[hybrid DFT (HSE06)] monoclinic ZrO2 (P21/c), Tc on Zr's site, net spin 1 μB at charge +2 and 2 μB at charge +1: generalized coordinate change ΔQ, charge states +2/+1 = 2.14 amu^½ Å, maximum atomic displacement between charge states +2 and +1 = 0.13 Å
[LAK on r²SCAN geometries] amorphous multicomponent oxide with In, Ga and Zn cations in a mole ratio of 5:1:6, O atom (bonded to 1 In and 3 Zn; 2.98 Å from the defect) at interstitial H (charge +1; as a hydroxyl; nearest metals Zn at 2.4 Å, In at 2.5 Å, In at 2.6 Å, In at 2.7 Å and In at 3.0 Å) (remark: such values missed their lab check; a learned potential made the glass; the structure isn't a minimum in HSE06): electric quadrupole coupling constant C_Q of the O-17 nucleus = -1.03 MHz